crystal, space group, theory, shear modulus [GPa], Young's modulus [GPa]
Cu6CdO8, Fm-3m, r²SCAN, 44, 119